First-principles data

Calculations on CaFe2Si2 (space group I4/mmm) with LDA yield a density of states within about 0.4 eV of the Fermi level of 0.911 states/eV per atom, a spin polarisation near the Fermi level of -46.09 % and a largest spin moment on one atom of 1.276 μB.
Calculations on cadmium on the hafnium site (4-fold site) in Hf3Si2 (space group P4/mbm) (16.7% Cd doping) with optPBE-vdW yield a density of states within about 0.4 eV of the Fermi level of 0.432 states/eV per atom.